crystal  method  remark  activation barrier from the adsorbed reactant [eV]
TaNI3* → TaI3* + N* on ε-TaN(10-11) (N-terminated)  rev-vdW-DF2  this method missed its lab check  2.73